In5Si in P2/m by r2SCAN+D3(BJ) → density of states within about 0.4 eV of the Fermi energy 0.456 states/eV per atom
Cd2Hg2Se3Te in P3m1 by DFT (LDA) → calculated E$_g$ 0.00 eV
MgCdSeS in Cc by DFT-PBEsol → total (electronic + ionic) dielectric constant 8.4
Hf$_2$N$_2$Te in P6$_3$/mmc by rev-vdW-DF2 → density of states within about 0.2 eV of the Fermi energy 0.102 states/eV per atom
InGa$_5$Sb$_6$ in P3m1 by DFT (LDA) → average volume per atom 28.8 Å3/atom
HfTeSe in C2/m, (100)-plane biaxial strain: -1.5% by r2SCAN+D3(BJ) (remark: without LO-TO splitting) → highest-frequency Γ mode without LO–TO splitting 213 cm^-1
AgHg$_2$InTe$_4$ in I$\bar{4}$2m by PET-OMat-S+D3(BJ) (machine-learned potential) → second-order elastic constant C$_{44}$ 19.46 GPa, Voigt-Reuss-Hill Poisson ratio ν$_{VRH}$ 0.355, polycrystalline longitudinal sound velocity 2.925 km/s, polycrystalline transverse sound velocity 1.385 km/s, Debye temperature Θ$_D$ from the average sound velocity 142.8 K
TiCuAl$_2$ in R3m by DFT-PBEsol (remark: without LO-TO splitting) → highest-frequency Γ mode without LO–TO splitting 331 cm^-1